Calculated properties

Calculations on a (100) slab of Co3B (Pnma) (film thickness 7.6 Å) with r2SCAN+rVV10 yield a net moment of 1.1 μB per atom.

With r2SCAN, we obtain for a (110) slab of Mn2RuSn (F-43m) (film thickness 4.3 Å) a net moment of 2.1 μB per atom.

Calculations on a (100) slab of CaMnFeGe2 (I-4m2) (film thickness 7.7 Å) with HSE12s yield a net moment of 1.3 μB per atom.

Calculations on a (010) slab of FeRhS4 (P2_1/c) (film thickness 11.0 Å) with HSE06 (remark: doubtful) yield a net moment of 0.0 μB per atom.

With HSE03, we obtain for a (10-10) slab of FePt5 (P-62m) (film thickness 8.2 Å) a net moment of 1.0 μB per atom.

With r2SCAN, we obtain for ordered Nb0.75Ta0.25CoSi (Pmm2) a net moment of 0.4 μB per atom.

With r2SCAN+rVV10, we obtain for the (100) surface of BiMnO3 (Pnma) (11.2 Å film) a net moment of 0.8 μB per atom.

Calculations on the (100) surface of ScCoH3 (Cmcm) (3.4 Å film) with LDA yield a net moment of 0.2 μB per atom.

Calculations on a sheet of MnS2O6F2 (P-3) (3-layer-thick film) with rVV10 yield a net moment of 0.5 μB per atom.

With HSE06, we obtain for a (11-20) slab of Mo3MnGa2C2 (P3m1) (film thickness 6.0 Å) a net moment of 0.5 μB per atom.

With PBEsol, we obtain for a (111) slab of CrRh3 (Pm-3m) (film thickness 6.5 Å) a net moment of 0.4 μB per atom.

With r2SCAN, we obtain for Mn3CoSi (P2_13) a net moment of 2.4 μB per atom.

Calculations on a (100) slab of NdCo2B2 (I4/mmm) (film thickness 3.5 Å) with PBEsol yield a net moment of 1.0 μB per atom.

Calculations on GdY3Sc4O12 (Pm) with SCAN+rVV10 yield a net moment of 0.3 μB per atom.

Calculations on a (001) film of V4Pd5 (about 7 Å thick, with Pt for the outermost Pd) with r2SCAN (remark: doubtful: the cell isn't fully relaxed) yield a net moment of 0.6 μB per atom.

Calculations on the (100) surface of Pt2PdNi6 (P42/mnm) (7.7 Å film) with PBEsol yield a net moment of 0.6 μB per atom.